crystal  symmetry  system  method  phonon-limited basal-plane resistivity at 300 K [micro-ohm cm]  phonon resistivity ρ_ph parallel to c at T = 300 K [micro-ohm cm]  λ_e-ph  average distance an electron travels between collisions at 300 K [nm]  expt.
Zr2Nb2Cu  I4/mmm  -  DFT-r2SCAN  33.57  78.67  0.767  2.573  -
Ir  -  under uniaxial strain of -2.25% in the [111] direction, other dimensions fixed  DFT-r2SCAN  4.214  4.265  0.407  9.339  unstrained Ir (Fm-3m): resistivity 5.3 μΩ cm (298 K, near room temperature), electron–phonon coupling constant 0.34 (by McMillan's formula, from Tc and Debye temperature with mu* = 0.13); unstrained Ir (fcc, Fm-3m): resistivity 5.3 μΩ cm (273 K)